Computed values

Compound  Method  Valence band lineup (film measured from the substrate) [eV]  Conduction band lineup (film measured from the substrate) [eV]
Pm-3m KMgF3(100) on I-42d ZnSnP2(100)  r²SCAN+rVV10 with HSE06 band edges  -3.18  4.90
Fm-3m CaO(100) on Fm-3m NaH(100), fit 2  r²SCAN+rVV10 with HSE06 band edges  0.0772  0.493
hexagonal CdSe (10-10)/hexagonal CdS (10-10) heterojunction  r²SCAN+rVV10 with HSE06 band edges  0.621  -0.113
cubic NaCl (100)/cubic GaP (110) heterojunction, lattice match 2  r²SCAN+rVV10 with HSE06 band edges  -3.01  1.47
trigonal SnS2 (0001)/monoclinic SrSiO3 (10-1) heterojunction  r²SCAN+rVV10 with HSE06 band edges  0.847  -3.33
rhombohedral Al2O3 (01-12)/tetragonal PtS (001) heterojunction, lattice match 3  r²SCAN+rVV10 with HSE06 band edges  -1.46  5.17
tetragonal BaTiO3 (100)/rhombohedral Ba3Nb2O8 (01-12) heterojunction  r²SCAN+rVV10 with HSE06 band edges  0.776  -2.13
trigonal MgBr2 (0001)/rhombohedral AgScO2 (01-12) heterojunction  r²SCAN+rVV10 with HSE06 band edges  -2.06  -0.126
rocksaline MgMoN2 (0001)/tetragonal ZnP2 (001) heterojunction  r²SCAN+rVV10 with HSE06 band edges  1.73  0.886
Fm-3m KF(100) on Immm RbO(011)  r²SCAN+rVV10 with HSE06 band edges  -4.99  -0.0912
brownmillerite-type Ca2Al2O5 (010)/tetragonal GeO2 (100) heterojunction  r²SCAN+rVV10 with HSE06 band edges  1.64  3.18
I4/mcm AgAuF4(110) on C2221 BaNb2O6(010)  r²SCAN+rVV10 with HSE06 band edges  0.111  -1.93
zinc-blende AlSb (110)/cubic CsF (110) heterojunction, lattice match 4  r²SCAN+rVV10 with HSE06 band edges  3.99  -1.80
orthorhombic perovskite NaMgF3 (010)/tetragonal Cu2WS4 (001) heterojunction  r²SCAN+rVV10 with HSE06 band edges  -2.81  4.49
hexagonal BeO (11-20)/orthorhombic Si2N2O (010) heterojunction  r²SCAN+rVV10 with HSE06 band edges  -1.87  1.07
cubic ZnS (111)B/hexagonal Si3N4 (0001) heterojunction, lattice match 2  r²SCAN+rVV10 with HSE06 band edges  0.468  -1.92